At the ωB97X-D3(BJ) level, the TS of the silylation IrCl3(g) + SiH2Cl2(g) → Ir(SiHCl2)Cl2(g) + HCl(g) (triplet PES, step 1/2) shows a Ir-Cl distance (bond that the reaction breaks) of 2.23 Å, a Ir-Cl Mayer bond order (bond that the reaction breaks) of 1.06, a H-Si distance (bond that the reaction breaks) of 1.87 Å, a H-Si Mayer bond order (bond that the reaction breaks) of 0.32, a Ir-Si distance (bond that the reaction forms) of 2.37 Å and a Ir-Si Mayer bond order (bond that the reaction forms) of 0.75.
According to ωB97X-D3(BJ), the bimolecular gas-phase insertion step SiF2 + IrCl(CO)3 → Ir(SiClF2)(CO)3 has a Ir-Cl distance (broken bond, in the product) of 3.66 Å, a Ir-Cl Mayer bond order (broken bond, in the product) of 0.03, a Ir-Si distance (new bond in the product) of 2.39 Å, a Ir-Si Mayer bond order (new bond in the product) of 0.80, a Si-Cl distance (new bond in the product) of 2.05 Å and a Si-Cl Mayer bond order (new bond in the product) of 1.17.